Computed values

RbRhO$_{2}$ (rubidium rhodium oxide) [No. 166] by PET-MAD-S 1.6+D3(BJ) (machine-learned potential) → bulk modulus 133 GPa